Relaxed structures from a DFT study of these cases:
- S on N's site with added H near the interface of Al2O3 on GaN(0001)
- S on N's site near the interface of Al2O3 on GaN(0001)

They can include metastable forms and reference structures, such as a clean host or a free molecule. Learned potentials proposed many of the starting structures, and made any amorphous part.

A periodic cell (Al52Ga75H5N74O79S, charge +2), relaxed in r2SCAN:
286
Lattice="11.4785 0 0 -0.4415 11.47 0 -0.3313 -0.3754 23.6772" pbc="T T T"
N 7.848 5.503 0.028
N 0.79 10.098 0.026
N 8.725 2.461 0.091
N 2.52 4.012 0.072
N 10.94 4.796 0.107
N 4.747 6.272 0.147
N 6.957 8.56 0.148
N 6.534 0.177 0.223
N 0.328 1.69 0.165
N 1.678 7.074 0.241
N 3.902 9.374 0.179
N 10.035 7.844 0.281
N 9.148 10.895 0.28
Ga 5.156 1.488 0.649
Ga 7.348 3.743 0.65
Ga 2.15 2.193 0.661
Ga 10.462 3.011 0.721
Ga 4.318 4.476 0.711
Ga 2.54 10.631 0.724
Ga 8.293 0.738 0.832
Ga 1.212 5.254 0.764
Ga 9.56 6.018 0.771
Ga 6.548 6.757 0.754
Ga 3.484 7.581 0.785
Ga 0.33 8.371 0.805
Ga 5.665 9.834 0.811
Ga 10.959 11.341 0.774
Ga 8.676 9.091 0.873
N 2.102 2.197 2.646
N 5.183 1.447 2.653
N 10.485 2.971 2.679
N 7.393 3.736 2.663
N 4.323 4.5 2.68
N 1.216 5.279 2.729
N 9.592 6.034 2.727
N 6.523 6.795 2.724
N 3.445 7.575 2.73
N 0.339 8.354 2.746
N 2.537 10.626 2.702
N 10.946 11.379 2.725
N 8.282 0.695 2.767
N 8.718 9.097 2.803
N 5.647 9.862 2.757
Ga 2.567 3.978 3.247
Ga 6.505 0.189 3.347
Ga 3.433 0.937 3.305
Ga 0.33 1.704 3.305
Ga 8.715 2.487 3.341
Ga 5.642 3.218 3.305
Ga 10.899 4.749 3.301
Ga 7.828 5.506 3.338
Ga 4.759 6.28 3.331
Ga 1.674 7.09 3.315
Ga 3.871 9.366 3.349
Ga 10.052 7.811 3.368
Ga 6.953 8.573 3.388
Ga 0.79 10.128 3.384
Ga 9.173 10.888 3.376
N 2.567 3.996 5.221
N 6.513 0.183 5.31
N 3.414 0.953 5.296
N 0.317 1.706 5.281
N 8.73 2.468 5.31
N 5.643 3.22 5.283
N 10.9 4.744 5.27
N 7.839 5.519 5.303
N 4.749 6.29 5.304
N 1.666 7.09 5.278
N 10.067 7.808 5.336
N 6.966 8.586 5.341
N 3.867 9.364 5.318
N 0.786 10.123 5.347
N 9.185 10.88 5.337
Ga 1.213 5.278 5.625
Ga 2.074 2.247 5.805
Ga 8.288 0.678 5.936
Ga 5.187 1.447 5.923
Ga 7.407 3.739 5.931
Ga 4.326 4.497 5.892
Ga 9.597 6.029 5.944
Ga 6.523 6.797 5.934
Ga 3.431 7.573 5.923
Ga 5.641 9.869 5.939
Ga 2.552 10.637 5.949
Ga 11.381 -0.074 5.972
Ga 10.484 2.97 5.951
Ga 0.34 8.338 5.97
Ga 8.744 9.09 5.96
H 2.211 1.166 7.724
N 1.986 2.159 7.846
N -0.074 -0.074 7.945
N 8.312 0.645 7.899
N 5.23 1.44 7.896
N 10.451 2.935 7.932
N 7.437 3.739 7.893
N 4.364 4.463 7.856
S 1.225 5.2 7.929
N 9.558 6.037 7.912
N 6.51 6.811 7.886
N 3.446 7.586 7.89
N 0.344 8.359 7.942
N 8.769 9.078 7.919
N 5.65 9.878 7.897
N 2.552 10.64 7.935
Ga 5.705 3.221 8.518
Ga 4.759 6.283 8.499
Ga 6.985 8.602 8.517
Ga 3.914 9.342 8.542
Ga 6.579 0.166 8.559
Ga 8.695 2.412 8.552
Ga 7.794 5.542 8.562
Ga 10.064 7.789 8.6
Ga 0.779 10.125 8.638
Ga 9.2 10.854 8.578
Ga 0.226 1.678 8.684
Ga 2.807 3.744 8.653
Ga 10.62 4.678 8.701
Ga 1.734 7.29 8.685
Ga 3.726 0.723 8.77
N 5.647 3.24 10.438
N 4.777 6.301 10.418
N 6.99 8.656 10.447
N 6.497 0.234 10.504
N 8.742 2.433 10.489
N 2.628 3.921 10.547
N 7.812 5.529 10.525
N 10.075 7.741 10.55
N 3.86 9.361 10.481
N 9.226 10.873 10.523
N 3.434 0.898 10.613
N 0.346 1.631 10.65
N 10.845 4.725 10.613
N 1.705 7.036 10.606
N 0.807 10.012 10.593
Ga 1.224 5.197 11.007
Ga 7.409 3.716 11.074
Ga 4.412 4.545 11.119
Ga 6.511 6.865 11.092
Ga 3.512 7.576 11.129
Ga 8.772 9.099 11.109
Ga 5.644 9.909 11.088
Ga 8.292 0.647 11.199
Ga 5.205 1.519 11.235
Ga 10.46 2.902 11.216
Ga 2.124 2.174 11.271
Ga 9.516 6.031 11.329
Ga 0.324 8.236 11.306
Ga 2.539 10.56 11.267
Ga -0.517 11.251 11.331
H 8.31 0.573 12.728
O 1.109 5.023 12.833
O 6.589 7.4 12.843
O 7.322 3.363 12.885
O 4.802 4.789 12.935
O 3.892 7.508 12.913
O 9.081 8.958 12.929
O 5.32 10.005 12.889
O 4.8 1.955 12.965
O 1.832 2.441 13.078
O 10.39 2.991 13.118
O -0.246 10.704 13.109
O 2.552 10.819 13.116
O 9.023 6.129 13.157
O 0.226 7.844 13.18
Al 8.142 7.68 13.696
Al 5.612 3.317 13.783
Al 0.501 3.602 13.83
Al 5.304 8.392 13.84
Al 8.711 2.905 13.931
Al 4.043 6.066 13.947
Al 0.85 6.372 13.956
Al 4.158 10.899 13.978
Al 10.565 9.198 14.112
Al 1.128 11.138 14.342
Al 2.839 2.402 14.571
O 8.65 1.321 14.755
O -0.279 5.218 14.828
O 2.439 6.187 14.766
Al 9.341 5.741 14.946
O 6.966 8.633 14.867
O 5.539 0.484 15.022
O 4.125 3.607 15.003
O 4.257 9.425 14.994
O 5.093 6.865 15.078
O 9.647 7.633 15.107
O 3.053 0.73 15.217
O 0.418 0.785 15.2
O 6.673 2.983 15.235
O 8.983 4.024 15.21
O 0.7 9.614 15.239
O 9.435 10.251 15.23
Al 10.142 0.507 15.392
O 1.363 3.15 15.381
Al 7.029 1.172 15.613
O 7.532 5.952 15.657
Al 7.955 9.652 15.967
Al 6.506 7.326 16.153
Al 7.459 4.235 16.311
Al 4.507 0.847 16.519
Al 2.428 6.507 16.514
Al -0.148 5.085 16.644
O 7.252 11.107 16.581
Al 0.616 1.99 16.661
Al 4.338 3.974 16.741
Al 4.074 9.169 16.687
O 10.316 1.47 16.849
O 0.739 6.545 16.856
O 2.595 8.226 16.851
Al 0.97 9.079 16.898
O 9.736 5.834 16.958
Al 9.616 7.618 17.044
O 7.965 8.274 17.093
O 6.145 1.457 17.22
O 3.799 2.374 17.27
O 5.915 4.54 17.371
O 3.215 5.219 17.419
O 5.329 8.062 17.364
O 10.756 8.916 17.44
O 0.006 3.58 17.52
O 3.979 10.766 17.473
O 8.497 3.838 17.788
Al 9.541 2.472 18.045
Al 7.136 0.385 18.102
O 1.512 1.409 18.13
O 1.549 9.858 18.471
Al 9.053 5.374 18.71
O 8.484 1.204 18.776
Al 3.273 2.323 18.96
O 9.689 7.224 19.003
Al 5.067 7.686 19.079
Al 10.267 9.328 19.12
Al 1.53 -0.018 19.207
Al 5.88 4.648 19.206
O 5.901 10.804 19.265
O -0.634 11.039 19.305
Al 0.303 3.48 19.395
O 2.125 3.686 19.361
Al 2.915 5.33 19.377
O 4.634 6.021 19.431
O 1.658 6.652 19.443
O 3.741 8.824 19.431
O 8.676 10.136 19.357
Al 4.09 10.664 19.373
O 10.557 2.21 19.506
O 10.695 4.968 19.468
O 3.388 0.611 19.604
Al 1.937 8.454 19.649
Al 9.859 0.514 19.684
O 4.789 3.278 19.656
O 7.522 5.225 19.705
Al -0.203 6.679 19.823
O 6.5 8.1 19.94
Al 7.109 9.695 19.868
O 0.105 8.515 20.08
O 1.574 -0.275 21.135
O 6.716 2.08 21.323
O 0.524 3.626 21.315
O 3.026 5.152 21.301
O 3.975 10.633 21.328
O 9.319 0.639 21.414
Al 5.227 2.938 21.53
O 5.794 4.77 21.517
O 2.032 8.652 21.471
O 3.396 2.294 21.552
O 8.946 3.863 21.572
Al 7.59 5.139 21.636
O 10.781 6.333 21.562
O 7.233 9.767 21.639
Al 3.159 0.465 21.663
O 8.014 6.926 21.726
O 4.826 7.652 21.738
O 10.019 9.275 21.737
Al 2.225 3.651 21.85
Al 0.468 9.598 21.753
Al 8.331 2.136 21.876
Al 10.592 4.53 21.892
Al 6.626 8.076 21.882
Al 4.472 5.905 21.956
Al 3.66 9.011 21.998
Al 9.619 7.539 22.13
Al 8.756 10.487 22.136
H -0.025 1.285 22.82
H 6.238 -0.231 22.878
H 1.343 6.729 22.897
N 3.089 0.514 23.643
N 5.258 2.866 23.635

A periodic cell (Al52Ga75H5N74O79S, charge +2), relaxed in HSE06:
286
Lattice="11.4785 0 0 -0.4415 11.47 0 -0.3313 -0.3754 23.6772" pbc="T T T"
N 7.847 5.503 0.025
N 0.786 10.096 0.024
N 8.731 2.459 0.095
N 2.52 4.007 0.077
N 10.947 4.792 0.113
N 4.744 6.271 0.139
N 6.955 8.56 0.141
N 6.533 0.177 0.222
N 0.332 1.688 0.17
N 1.679 7.069 0.245
N 3.9 9.374 0.172
N 10.037 7.84 0.274
N 9.15 10.891 0.276
Ga 7.35 3.741 0.649
Ga 5.156 1.487 0.655
Ga 2.152 2.19 0.674
Ga 10.47 3.006 0.731
Ga 4.315 4.478 0.719
Ga 6.546 6.757 0.749
Ga 2.539 10.631 0.723
Ga 8.294 0.734 0.832
Ga 1.218 5.249 0.779
Ga 9.564 6.014 0.768
Ga 3.484 7.581 0.786
Ga 0.332 8.367 0.803
Ga 5.664 9.835 0.808
Ga 10.96 11.342 0.78
Ga 8.678 9.086 0.867
N 2.116 2.191 2.648
N 5.188 1.448 2.654
N 10.504 2.965 2.689
N 7.4 3.733 2.659
N 4.325 4.497 2.686
N 1.233 5.268 2.741
N 9.604 6.028 2.722
N 6.528 6.792 2.717
N 3.452 7.573 2.728
N 0.35 8.346 2.742
N 2.545 10.626 2.695
N 10.958 11.381 2.729
N 8.29 0.692 2.763
N 8.726 9.092 2.794
N 5.653 9.861 2.75
Ga 6.511 0.19 3.344
Ga 3.439 0.935 3.323
Ga 0.359 1.702 3.334
Ga 8.729 2.484 3.334
Ga 5.649 3.218 3.31
Ga 2.577 3.957 3.284
Ga 10.915 4.747 3.307
Ga 7.839 5.505 3.328
Ga 4.765 6.277 3.334
Ga 1.685 7.081 3.321
Ga 3.876 9.365 3.347
Ga 10.063 7.808 3.363
Ga 6.96 8.572 3.379
Ga 0.801 10.121 3.378
Ga 9.183 10.885 3.369
N 6.529 0.183 5.303
N 3.438 0.938 5.299
N 0.365 1.702 5.312
N 8.753 2.467 5.298
N 5.655 3.224 5.287
N 2.578 3.957 5.255
N 10.925 4.745 5.274
N 7.859 5.521 5.29
N 4.76 6.288 5.306
N 1.683 7.074 5.283
N 10.083 7.804 5.328
N 6.98 8.585 5.329
N 3.878 9.361 5.31
N 0.802 10.109 5.333
N 9.199 10.876 5.324
Ga 1.242 5.257 5.641
Ga 8.306 0.677 5.919
Ga 5.202 1.444 5.93
Ga 10.512 2.966 5.937
Ga 7.428 3.74 5.908
Ga 4.328 4.497 5.907
Ga 9.617 6.027 5.936
Ga 6.54 6.796 5.918
Ga 3.446 7.577 5.927
Ga 8.76 9.087 5.945
Ga 5.651 9.867 5.925
Ga -0.077 -0.086 5.955
Ga 2.124 2.2 5.958
Ga 0.358 8.33 5.964
Ga 2.561 10.631 5.958
N -0.065 -0.088 7.918
N 8.319 0.65 7.881
N 5.202 1.444 7.9
N 10.498 2.934 7.913
N 7.468 3.745 7.865
N 4.367 4.497 7.875
N 9.586 6.034 7.906
N 6.542 6.819 7.87
N 3.469 7.615 7.894
N 0.359 8.361 7.939
N 8.791 9.077 7.903
N 5.668 9.879 7.881
N 2.558 10.623 7.926
N 2.125 2.155 7.956
S 1.259 5.234 7.961
Ga 5.717 3.235 8.448
Ga 6.556 0.181 8.502
Ga 8.731 2.415 8.511
Ga 7.821 5.544 8.536
Ga 4.785 6.315 8.472
Ga 7.006 8.613 8.487
Ga 3.92 9.395 8.533
Ga 9.215 10.861 8.545
Ga 3.453 0.897 8.597
Ga 0.337 1.669 8.567
Ga 10.088 7.79 8.584
Ga 0.8 10.132 8.608
Ga 2.814 3.757 8.718
Ga 10.66 4.677 8.681
Ga 1.76 7.316 8.687
N 5.697 3.288 10.373
N 4.838 6.384 10.396
N 7.029 8.672 10.422
N 6.582 0.21 10.466
N 8.755 2.45 10.454
N 7.853 5.54 10.508
N 10.113 7.746 10.542
N 3.883 9.4 10.482
N 9.249 10.857 10.494
N 3.48 0.946 10.569
N 0.203 1.574 10.571
N 10.893 4.729 10.602
N 1.742 7.043 10.615
N 0.845 10.026 10.584
N 2.742 3.968 10.65
H 1.136 1.858 10.826
Ga 5.323 1.505 11.014
Ga 7.439 3.73 11.04
Ga 1.275 5.197 11.031
Ga 4.531 4.655 11.077
Ga 6.574 6.899 11.061
Ga 3.541 7.619 11.117
Ga 8.801 9.096 11.085
Ga 5.674 9.904 11.056
Ga 8.354 0.652 11.152
Ga 10.444 2.935 11.187
Ga 2.572 10.637 11.23
Ga 9.555 6.039 11.312
Ga 0.362 8.247 11.297
Ga -0.514 11.21 11.306
Ga 2.967 2.382 11.774
H 8.389 0.628 12.69
O 4.662 2.155 12.704
O 7.269 3.331 12.85
O 6.631 7.4 12.822
O 4.791 4.841 12.94
O 1.081 5.038 12.851
O 3.912 7.534 12.906
O 9.106 8.971 12.912
O 5.37 9.977 12.871
O 10.36 3.005 13.093
O 9.039 6.133 13.143
O -0.231 10.732 13.098
O 2.583 10.902 13.124
O 1.845 2.485 13.219
O 0.239 7.877 13.188
Al 8.179 7.689 13.681
Al 5.55 3.364 13.752
Al 0.429 3.65 13.843
Al 5.356 8.358 13.821
Al 8.669 2.905 13.893
Al 4.017 6.108 13.948
Al 4.188 10.798 13.933
Al 0.82 6.393 13.964
Al 10.577 9.233 14.093
Al 1.106 11.214 14.345
O 8.583 1.331 14.733
Al 2.683 2.484 14.828
O -0.326 5.232 14.807
O 2.416 6.216 14.768
O 6.982 8.617 14.85
O 5.416 0.572 14.895
Al 9.311 5.739 14.945
O 4.062 3.621 15.013
O 4.299 9.399 14.995
O 5.106 6.866 15.06
O 9.638 7.633 15.101
O 0.336 0.857 15.159
O 6.602 3.005 15.204
O 8.945 4.012 15.182
O 0.688 9.694 15.248
O 9.419 10.26 15.21
O 2.912 0.793 15.328
Al 10.073 0.517 15.366
O 1.199 3.243 15.483
Al 6.946 1.172 15.553
O 7.519 5.944 15.658
Al 7.951 9.642 15.95
Al 6.509 7.326 16.146
Al 7.438 4.23 16.302
Al 4.428 0.843 16.491
Al 2.387 6.491 16.529
O 7.177 11.091 16.503
Al -0.182 4.998 16.62
Al 0.497 1.95 16.703
Al 4.05 9.138 16.683
Al 4.349 3.989 16.756
O 2.537 8.227 16.825
O 10.234 1.393 16.871
O 9.717 5.81 16.94
O 0.724 6.418 16.899
Al 0.962 9.164 16.901
Al 9.619 7.598 17.036
O 7.965 8.272 17.079
O 6.079 1.42 17.154
O 3.753 2.396 17.26
O 5.916 4.535 17.385
O 3.23 5.233 17.42
O 5.31 8.04 17.356
O 10.762 8.9 17.432
O 3.941 10.753 17.43
O -0.158 3.511 17.556
O 8.465 3.825 17.776
Al 7.098 0.368 18.044
O 1.439 1.402 18.134
Al 9.518 2.469 18.052
O 1.536 9.881 18.481
O 8.433 1.185 18.749
Al 9.044 5.357 18.7
Al 3.27 2.345 18.975
O 9.688 7.21 18.977
Al 5.05 7.685 19.078
Al 10.25 9.313 19.116
Al 1.494 -0.007 19.226
Al 5.874 4.655 19.228
O 5.868 10.796 19.221
O 2.087 3.689 19.33
O 8.65 10.122 19.333
Al 4.052 10.662 19.344
O -0.665 11.024 19.319
Al 0.261 3.451 19.417
Al 2.9 5.325 19.379
O 4.623 6.022 19.439
O 1.654 6.654 19.449
O 3.717 8.821 19.395
O 10.501 2.186 19.535
O 10.677 4.956 19.478
O 3.364 0.621 19.573
Al 1.917 8.455 19.647
Al 9.807 0.49 19.67
O 4.772 3.286 19.65
O 7.522 5.218 19.706
Al -0.211 6.666 19.809
O 6.479 8.112 19.935
Al 7.08 9.709 19.863
O 0.091 8.505 20.069
O 1.561 -0.267 21.134
O 6.713 2.106 21.327
O 0.517 3.616 21.317
O 3.021 5.135 21.295
O 3.949 10.631 21.297
O 9.279 0.623 21.404
O 3.385 2.291 21.535
Al 5.221 2.945 21.548
O 5.789 4.774 21.503
O 2.02 8.664 21.459
O 8.944 3.865 21.583
Al 7.59 5.136 21.643
O 10.772 6.331 21.552
O 7.219 9.768 21.63
Al 3.147 0.464 21.666
O 8.005 6.928 21.719
O 4.81 7.655 21.727
O 10.009 9.271 21.726
Al 0.457 9.603 21.754
Al 8.326 2.138 21.881
Al 2.217 3.646 21.864
Al 10.589 4.531 21.899
Al 4.463 5.905 21.949
Al 6.617 8.077 21.877
Al 3.646 9.017 21.994
Al 9.613 7.535 22.126
Al 8.745 10.479 22.135
H -0.019 1.284 22.828
H 6.24 -0.229 22.88
H 1.34 6.716 22.903
N 3.089 0.515 23.638
N 5.253 2.867 23.636

A periodic cell (Al52Ga75H5N74O79S, charge +1, net moment 1 μB), relaxed in HSE06:
286
Lattice="11.4785 0 0 -0.4415 11.47 0 -0.3313 -0.3754 23.6772" pbc="T T T"
N 2.537 4.008 0.045
N 7.851 5.507 0.004
N 0.802 10.09 0.012
N 0.344 1.684 0.146
N 8.735 2.459 0.08
N 10.954 4.797 0.097
N 4.756 6.27 0.142
N 6.967 8.56 0.143
N 6.537 0.172 0.207
N 1.693 7.077 0.226
N 3.914 9.372 0.171
N 9.159 10.887 0.249
N 10.048 7.85 0.259
Ga 2.171 2.192 0.639
Ga 7.351 3.747 0.627
Ga 5.166 1.485 0.651
Ga 10.478 3.005 0.702
Ga 4.323 4.475 0.711
Ga 1.24 5.254 0.739
Ga 9.563 6.026 0.74
Ga 2.551 10.629 0.72
Ga 8.3 0.723 0.801
Ga 6.555 6.758 0.752
Ga 3.495 7.581 0.784
Ga 0.341 8.366 0.8
Ga 5.674 9.833 0.812
Ga 10.968 11.331 0.751
Ga 8.688 9.091 0.865
N 5.196 1.446 2.649
N 2.139 2.194 2.604
N 7.388 3.747 2.624
N 8.289 0.675 2.727
N 10.506 2.965 2.661
N 4.329 4.496 2.678
N 1.256 5.276 2.693
N 9.585 6.048 2.683
N 6.531 6.793 2.719
N 3.458 7.574 2.724
N 0.349 8.344 2.738
N 2.546 10.624 2.692
N 10.956 11.36 2.69
N 8.728 9.097 2.793
N 5.656 9.859 2.751
Ga 0.387 1.677 3.25
Ga 10.925 4.784 3.21
Ga 6.518 0.187 3.348
Ga 3.445 0.935 3.32
Ga 8.697 2.476 3.261
Ga 5.651 3.218 3.31
Ga 2.579 3.956 3.269
Ga 7.839 5.503 3.331
Ga 4.768 6.276 3.335
Ga 1.69 7.083 3.313
Ga 10.059 7.809 3.368
Ga 6.963 8.572 3.388
Ga 3.879 9.365 3.351
Ga 0.799 10.121 3.381
Ga 9.186 10.89 3.371
N 10.924 4.813 5.143
N 0.398 1.661 5.196
N 8.693 2.454 5.205
N 2.568 3.956 5.243
N 6.531 0.18 5.304
N 3.435 0.938 5.292
N 5.655 3.225 5.283
N 7.854 5.512 5.299
N 4.758 6.285 5.303
N 1.682 7.08 5.272
N 10.068 7.804 5.335
N 6.977 8.583 5.338
N 3.876 9.358 5.309
N 0.787 10.112 5.336
N 9.197 10.888 5.332
Ga 10.509 2.977 5.609
Ga 1.226 5.261 5.61
Ga 8.303 0.692 5.938
Ga 5.199 1.445 5.931
Ga 2.099 2.193 5.949
Ga 7.43 3.727 5.932
Ga 4.325 4.491 5.905
Ga 9.617 6.013 5.943
Ga 6.535 6.792 5.935
Ga 3.443 7.573 5.93
Ga 5.647 9.87 5.937
Ga -0.08 -0.06 5.975
Ga 0.348 8.329 5.966
Ga 8.754 9.098 5.961
Ga 2.553 10.629 5.956
H 10.615 2.961 7.43
N 8.302 0.665 7.906
N 5.193 1.442 7.889
N 2.111 2.14 7.943
N 7.457 3.719 7.904
N 4.358 4.487 7.866
S 1.18 5.233 7.922
N 9.567 6.027 7.925
N 6.524 6.813 7.888
N 3.455 7.596 7.894
N 0.338 8.355 7.938
N 8.775 9.096 7.92
N 5.654 9.88 7.889
N 2.545 10.607 7.917
N -0.067 -0.06 7.953
Ga 6.526 0.186 8.545
N 10.506 2.908 8.478
Ga 5.687 3.215 8.503
Ga 4.764 6.293 8.499
Ga 6.989 8.615 8.51
Ga 3.906 9.38 8.537
Ga 3.459 0.883 8.586
Ga 7.797 5.532 8.566
Ga 10.062 7.801 8.598
Ga 0.786 10.121 8.616
Ga 9.205 10.884 8.584
Ga 8.667 2.387 8.668
Ga 2.767 3.782 8.657
Ga 1.74 7.301 8.681
Ga 0.422 1.61 8.794
Ga 10.632 4.76 8.851
N 5.646 3.258 10.43
N 4.784 6.314 10.423
N 6.997 8.666 10.443
N 6.496 0.234 10.489
N 3.418 0.919 10.546
N 7.82 5.533 10.537
N 3.861 9.37 10.479
N 9.232 10.887 10.535
N 8.709 2.421 10.601
N 2.624 3.949 10.571
N 1.712 7.047 10.608
N 10.076 7.751 10.554
N 0.812 10.014 10.586
N 10.853 4.769 10.739
N 0.387 1.605 10.758
Ga 7.388 3.728 11.109
Ga 4.409 4.555 11.118
Ga 1.246 5.218 11.058
Ga 6.516 6.88 11.081
Ga 3.518 7.593 11.121
Ga 8.777 9.113 11.103
Ga 5.638 9.919 11.07
Ga 8.266 0.624 11.237
Ga 5.177 1.514 11.165
Ga 10.471 2.891 11.23
Ga 2.551 10.608 11.223
Ga 2.166 2.182 11.312
Ga 0.332 8.246 11.301
Ga -0.502 11.245 11.35
Ga 9.509 6.057 11.37
H 8.248 0.459 12.765
O 6.587 7.415 12.837
O 4.843 1.933 12.926
O 7.316 3.405 12.924
O 1.151 5.033 12.883
O 3.89 7.508 12.911
O 9.088 8.957 12.929
O 5.323 9.998 12.879
O 4.778 4.78 12.951
O 1.857 2.471 13.122
O 10.4 2.999 13.149
O -0.236 10.684 13.125
O 2.559 10.85 13.103
O 9 6.15 13.188
O 0.228 7.842 13.189
Al 8.132 7.698 13.692
Al 5.603 3.297 13.776
Al 0.511 3.61 13.841
Al 5.299 8.394 13.826
Al 8.715 2.928 13.94
Al 4.042 6.076 13.947
Al 4.169 10.904 13.95
Al 0.856 6.383 13.98
Al 10.571 9.198 14.109
Al 1.135 11.139 14.337
Al 2.814 2.411 14.625
O 8.652 1.339 14.757
O -0.289 5.239 14.838
O 2.448 6.208 14.791
O 6.973 8.638 14.867
O 5.529 0.484 15.019
O 4.126 3.582 15.024
Al 9.329 5.761 14.964
O 4.254 9.431 14.983
O 5.102 6.879 15.069
O 9.65 7.646 15.128
O 3.037 0.74 15.248
O 0.418 0.792 15.192
O 8.978 4.041 15.226
O 9.444 10.258 15.227
O 6.665 2.983 15.251
O 0.712 9.625 15.254
Al 10.142 0.513 15.378
O 1.339 3.165 15.419
Al 7.023 1.176 15.603
O 7.528 5.959 15.693
Al 7.969 9.654 15.958
Al 6.508 7.339 16.146
Al 7.459 4.235 16.322
Al 4.503 0.837 16.515
Al 2.426 6.491 16.538
Al -0.162 5.063 16.644
O 7.258 11.109 16.561
Al 0.606 1.973 16.668
Al 4.068 9.16 16.671
Al 4.355 3.955 16.756
O 10.319 1.446 16.853
O 0.749 6.491 16.903
O 2.586 8.218 16.861
Al 0.977 9.102 16.908
O 9.735 5.84 16.971
Al 9.618 7.624 17.05
O 7.97 8.291 17.098
O 6.14 1.439 17.215
O 3.803 2.362 17.29
O 5.923 4.525 17.391
O 3.237 5.21 17.431
O 5.326 8.061 17.358
O -0.038 3.557 17.531
O 10.771 8.909 17.453
O 3.978 10.752 17.466
O 8.506 3.835 17.795
Al 9.563 2.476 18.038
Al 7.147 0.376 18.085
O 1.499 1.409 18.145
O 1.557 9.863 18.478
Al 9.062 5.369 18.711
O 8.492 1.2 18.758
Al 3.287 2.324 18.98
O 9.7 7.226 19.01
Al 5.071 7.688 19.073
Al 10.277 9.32 19.134
Al 1.533 -0.018 19.216
Al 5.888 4.652 19.221
O 5.909 10.797 19.247
O -0.63 11.031 19.318
Al 0.304 3.469 19.396
O 2.126 3.683 19.363
Al 2.93 5.323 19.377
O 4.645 6.025 19.432
O 3.748 8.821 19.426
O 8.684 10.133 19.358
Al 4.094 10.657 19.357
O 10.555 2.203 19.514
O 10.703 4.965 19.469
O 1.677 6.649 19.452
O 3.394 0.604 19.596
Al 1.949 8.451 19.647
Al 9.858 0.509 19.673
O 4.79 3.287 19.663
O 7.534 5.225 19.706
Al -0.187 6.674 19.811
O 6.501 8.101 19.934
Al 7.114 9.691 19.858
O 0.124 8.507 20.077
O 1.587 -0.279 21.131
O 6.727 2.102 21.317
O 0.532 3.626 21.308
O 3.044 5.145 21.293
O 3.986 10.628 21.312
O 9.313 0.636 21.4
O 3.401 2.284 21.53
Al 5.233 2.944 21.537
O 5.803 4.775 21.503
O 2.046 8.654 21.463
O 8.957 3.866 21.569
Al 7.6 5.141 21.634
O 10.79 6.333 21.55
O 7.239 9.761 21.626
Al 3.172 0.456 21.657
O 8.023 6.93 21.715
O 4.836 7.651 21.734
O 10.031 9.274 21.709
Al 0.485 9.594 21.747
Al 2.237 3.647 21.831
Al 8.339 2.141 21.868
Al 10.602 4.533 21.883
Al 6.635 8.075 21.88
Al 4.483 5.904 21.954
Al 3.671 9.012 21.993
Al 9.63 7.542 22.112
Al 8.764 10.48 22.11
H -0.009 1.28 22.804
H 6.227 -0.242 22.865
H 1.36 6.745 22.885
N 3.105 0.508 23.627
N 5.259 2.864 23.622
